First-principles data

- cubic titanium carbide (Fm3̄m, No. 225), interstitial N, kick-out configuration with N on the C site, in equilibrium with 1 bar N₂, provided no compound precipitates: r2SCAN meta-GGA (remark: not checked against measurements; the lowest interstitial has a host atom off its site, which may take a high barrier to reach; in the undisturbed crystal it would dissolve less, bind to vacancies much more strongly and perhaps move faster) log₁₀ solubility of N (N/host atomic ratio) at 100 °C -18.7, log₁₀ solubility of N (N/host atomic ratio) at 400 °C -11.9, log₁₀ solubility of N (N/host atomic ratio) at 800 °C -8.6
- cubic silver (Fm3̄m, No. 225), interstitial N, P_N₂ = 1 bar, solid solution only, compounds not considered: PBEsol on rescaled r²SCAN geometries (remark: the same calculation in r2SCAN missed its lab check on heats of solution) log₁₀ solubility of N (N/host atomic ratio) at 100 °C -43.5, log₁₀ solubility of N (N/host atomic ratio) at 400 °C -25.9, log₁₀ solubility of N (N/host atomic ratio) at 800 °C -17.7